First-principles data

1. LaAuO2 (Pnnm), +1.5% biaxial strain in the (010) plane, other dimensions held: PBEsol total energy per atom referenced to zero strain 4.587 meV/atom, average in-plane normal stress (+ tensile, − compressive) 2.943 GPa
2. Zr4GaSiC2 (P-6m2), +2.4% biaxial strain in the (10-10) plane, other dimensions held: PET-OMat-S (machine-learned potential) total energy per atom referenced to zero strain 16.71 meV/atom, average in-plane normal stress (+ tensile, − compressive) 6.408 GPa
3. D022 Pt3V (I4/mmm, no. 139), biaxially strained by +0.75% in the (100) plane: MACE-MPA-0 (machine-learned potential) total energy per atom referenced to zero strain 1.655 meV/atom, average in-plane normal stress (+ tensile, − compressive) 2.315 GPa
4. monoclinic Nb2O5 (niobia) (C2/m, no. 12), strained +3% in shear between [001] and [010]: PET-MAD-S 1.6+D3(BJ) (machine-learned potential) (remark: doubtful: it relaxed to a cell whose proportions differ from the given one's by over 8%) total energy per atom referenced to zero strain 0.843 meV/atom, shear stress 0.526 GPa
5. KRb5Ag2Br4 (C2/m), -2.25% uniaxial strain along [100]: PBEsol total energy per atom referenced to zero strain 0.662 meV/atom, axial stress under uniaxial loading (tensile positive) -0.223 GPa
6. CrB-type vanadium monoboride, ε = -2.25% along [100], all other strain components zero: SevenNet-0 (machine-learned potential) total energy per atom referenced to zero strain 4.812 meV/atom, axial stress under uniaxial loading (tensile positive) -7.762 GPa
7. chalcopyrite ZnSnP2 (I-42d), +2% biaxial strain in the (110) plane: PBEsol+D3 total energy per atom referenced to zero strain 8.739 meV/atom, average in-plane normal stress (+ tensile, − compressive) 3.061 GPa
8. trigonal Ta2FeBa3O9 (P-3m1, no. 164), biaxially strained by +3% in the (0001) plane: CHGNet 0.3.0 (machine-learned potential) total energy per atom referenced to zero strain 15.47 meV/atom, average in-plane normal stress (+ tensile, − compressive) 5.681 GPa
9. rhombohedral CoPb2TeO6 (R-3, no. 148), +2.4% [0001] uniaxial strain: PET-OMat-S (machine-learned potential) total energy per atom referenced to zero strain 3.366 meV/atom, axial stress under uniaxial loading (tensile positive) 3.267 GPa
10. Sr2Zn3Al (P-6m2), +1% biaxial strain in the (11-20) plane: PBEsol (remark: doubtful) total energy per atom referenced to zero strain 1.068 meV/atom
11. hexagonal Ga3PdNi2Mg3 (P-6, no. 174), +2% [11-20] uniaxial strain: optPBE-vdW (remark: doubtful) total energy per atom referenced to zero strain 1.042 meV/atom
12. PtN2 (Pa-3), +0.8% biaxial strain in the (001) plane: r²SCAN+D3(BJ)+SOC total energy per atom referenced to zero strain 3.105 meV/atom, average in-plane normal stress (+ tensile, − compressive) 6.587 GPa
13. orthorhombic In3PtLaMg (Pmma, no. 51), biaxially strained by -3% in the (001) plane: MACE-MPA-0 (machine-learned potential) total energy per atom referenced to zero strain 15.69 meV/atom, average in-plane normal stress (+ tensile, − compressive) -3.664 GPa
14. Ba3SrMg2Si4O14 (Cm), +3% uniaxial strain along [010], other dimensions held: rigid-ion Morse (force field) total energy per atom referenced to zero strain 5.375 meV/atom, axial stress under uniaxial loading (tensile positive) 3.660 GPa
15. monoclinic Si2H7NS (Cc, no. 9), +1.5% biaxial (001) strain at constant perpendicular cell length: r²SCAN+rVV10 total energy per atom referenced to zero strain 0.636 meV/atom, average in-plane normal stress (+ tensile, − compressive) 0.536 GPa
16. gray tin (tin), strained +1.5% in shear between [001] and [110]: GFN1-xTB (tight binding) total energy per atom referenced to zero strain 0.689 meV/atom, shear stress 0.429 GPa